Calculated properties

formula & symmetry & functional & width of the hyperbolic energy window [eV] & CIELAB chroma & CIE L* & colour coordinate a* & CIE b* & minimum plasma energy over polarizations [eV] \\
\hline
Na$_{4}$Li$_{8}$Sn$_{3}$Sb & P6$_{3}$mc, No. 186 & r²SCAN & 0.20 & 11 & 66 & 6 & -9 & 0.50 \\